According to DFT-PBEsol, CdCoO3 in P4/mmm (started as P4/mmm) has an energy of formation of -0.8 eV/atom.